Calculated properties

diffusion of the B interstitial or interstitialcy along the Σ3 (111)[1-10] symmetric tilt grain boundary in diamond-cubic Si, charge 0 / DD-PBE0 (remark: not checked against measurements; a filled level lies in the conduction band, so the defect's own charge may not be the cell's; its electronic state is unsure) / defect segregation energy E_seg, referenced to the same defect in bulk silicon (negative if bound) -0.29 eV